Simulation summary

At the transition-state theory on optB88-vdW//r2SCAN+rVV10 level, butanoic acid adsorbed on methylated amorphous SiO₂ with 2.8 Si-CH₃/nm² and 1.4 OH/nm² (model of SiOCH) (1.45 nm² cell, gas at 10 Pa) (remark: not checked against measurements; one patch of a glass that a learned potential made; the slab may have a lower form) shows a log10 of the equilibrium site occupancy (fraction of sites) by the intact molecule at 250 °C, neglecting reactions of -3.7. At the r²SCAN level, an O atom (bonded to 1 In and 2 Zn; 2.94 Å from the defect) at an O vacancy holding one H (charge -1; as H on metal; the missing O was bonded to 1 In and 3 Zn; nearest metals Zn at 1.5 Å, Zn at 1.7 Å, Zn at 1.8 Å, Zn at 2.6 Å and Zn at 2.9 Å) in a-In-Zn-O (cation ratio In:Zn = 1:3) (remark: such values missed their lab check; a learned potential made the glass; metals trap two of the electrons, and in HSE06 such forms are almost never as stable as charge +1) shows a ¹⁷O C_Q of 5.16 MHz and an asymmetry parameter η of the electric field gradient tensor of 0.66. At the r²SCAN level, the F_O defect in amorphous InGaZnO₄ with a low mass density of 5.53 g cm⁻³ (charge +1, as a fluoride ion, with F bonded to Ga at 1.93 Å, In at 2.22 Å, In at 2.46 Å) (remark: a learned potential made the glass) shows a harmonic wavenumber of the highest localised defect vibration (host immobilised) of 412 cm-1 and a Bader effective charge of that F of -0.81 e. According to r2SCAN on r2SCAN+rVV10 geometries, a free-standing (110) film of 8 cation layers cut from monoclinic (P21/c) Hf0.5Zr0.5O2 (Hf and Zr in alternate planes, with 4 H2O taken up on each face per 38 Å² cell) (remark: not checked against measurements) has an energy with respect to the bulk monoclinic (P21/c) phase and isolated H₂O at 0 K of -188.7 meV per cation and an E(parent bulk) − E(monoclinic P21/c bulk) of 0.3 meV per cation. At the r²SCAN level, a vacancy–Zr defect pair (V_{O}–Zr_{Hf}) in monoclinic hafnia (space group P2₁/c) (on the O site with 4 Hf neighbours at a mean 2.20 Å, net spin 1 μB at charge -1 and 0 μB at charge -2) (remark: the spin is unsure; one charge would lose its carrier to a band; this method missed its lab check) shows an ε(2-/-) − Ev of 4.73 eV and an Ec − ε(2-/-) of -0.15 eV. According to r²SCAN, Pd substituting for Si (Pd_{Si}) in beta-silicon nitride has a minimum Pd–N interatomic distance in charge state -4 of 2.04 angstrom and a Δr(Pd) from the lattice site, q = -4 of 0.75 angstrom. At the scalar-relativistic r2SCAN level, a pair of neutral Ne and Rb atoms in vacuum (lowest electronic state found, positive if the Rb end is positive) shows a dipole moment at a separation of 1.8 Å of -0.61 D, a dipole moment at a separation of 2 Å of -0.95 D, a dipole moment at a separation of 2.2 Å of -1.17 D, a dipole moment at a separation of 2.4 Å of -1.28 D, a dipole moment at a separation of 2.6 Å of -1.28 D and a dipole moment at a separation of 2.8 Å of -1.22 D. At the transition-state theory on HSE06-D3(BJ)//r2SCAN+rVV10 level, the reaction SiH4(g) + H* → SiH3* + H2(g) (exchange with a surface group; the molecule's Si atom gives one of its own H atoms to the leaving group, and takes the surface's) at a surface Si atom on biaxially strained H-covered Si(001)-(2×1), ε = −1.5% (2.29 nm² cell) (remark: not checked against measurements) shows a base-10 logarithm of the per-site rate (s⁻¹, per free site) of barrier crossing from the gas at 1 Torr and 400 °C of -10.9, a base-10 logarithm of the per-site rate (s⁻¹, per free site) of barrier crossing from the gas at 1 Torr and 600 °C of -7.0, a base-10 logarithm of the per-site rate (s⁻¹, per free site) of barrier crossing from the gas at 1 Torr and 800 °C of -4.6, a base-10 logarithm of the per-site rate (s⁻¹, per free site) of barrier crossing from the gas at 1 Torr and 1000 °C of -2.8, a log10[k(400 °C)/s⁻¹], starting from the adsorbed state of -3.9 and a log10[k(600 °C)/s⁻¹], starting from the adsorbed state of 0.2. According to ωB97M-V//ωB97X-D3(BJ), the ionizing collision of an electron with a free TaHF molecule producing TaF + H⁺ + 2e (remark: not checked against measurements; a ground state's spin is unsure) has a thermochemical threshold Eth(0 K) of 16.13 eV. According to r2SCAN-D4//ωB97X-D3(BJ), the gas-phase dissociation Zn(NHMe)2 → Zn(NHMe) + NHMe (remark: not checked against measurements) has a BDE(0 K) of 3.02 eV. According to RPBE//rev-vdW-DF2, the reaction SiH3F* → SiH2F* + H* on Si-terminated Mo5Si3(110) (remark: not checked against measurements) has a ΔE_rxn (species adsorbed separately) of -0.69 eV. At the GGA-PBEsol level, Bi_4 cluster on the clean Ta-terminated θ-TaN(0001) surface (lowest flat-lying form) shows a shortest intracluster Bi–Bi distance of 3.44 angstrom, a min. distance to a surface tantalum atom of 2.90 angstrom, a net Bader charge of the cluster of -1.27 e, a total Hirshfeld spin moment of the cluster of 0.0 Bohr magnetons and a cluster–substrate binding energy excluding the relaxation of the detached cluster (positive = bound) of 15.85 eV.